{"compound": "SiC", "space_group": "P63mc", "system": "Fe on Si's site at the Si core of the basal 30° Shockley partial, 4H polytype, Burgers vector 1/3⟨1-100⟩, line along ⟨11-20⟩, glide plane (0001), core structure: glide set, with its core atoms paired along the line, one defect per 12.3 Å of line", "method": "r²SCAN", "distance between iron and its closest atom in the bulk, charge -1 [Å]": 2.00, "Löwdin atomic charge on Fe in the bulk (q = -1) [e]": 1.37, "Hirshfeld-projected atomic moment of iron in the bulk for defect charge -1 [μB]": 3.66}
{"compound": "ZnSe", "space_group": "F-43m", "system": "Fe on Zn's site at the perfect screw dislocation, Burgers vector 1/2⟨110⟩, line along ⟨110⟩, lowest core structure found, one defect per 16.0 Å of line", "method": "r²SCAN", "distance between Fe and its closest neighboring atom at the core, charge 0 [Å]": 2.47, "q_Löwdin(Fe) at the dislocation core, defect charge q = 0 [e]": 1.00, "Hirshfeld moment on the Fe atom at the dislocation core (q = 0) [μB]": 3.50, "distance r from the core center, most stable site, charge state 0 [Å]": 2.7, "ΔV/V (Voronoi) of its most favorable site in the clean core (q = 0) [%]": 0.1}